DFT results

AlBNP in P3m1, no. 156, 5 GPa | PET-OMat-S (machine-learned potential) | atomic volume: 11 Å^3/atom